According to r2SCAN+rVV10, a chemically disordered alloy of InP1−xNx (x = 0.067) in P6_3mc, #186 has an atomic volume of 24.7 Å^3/atom.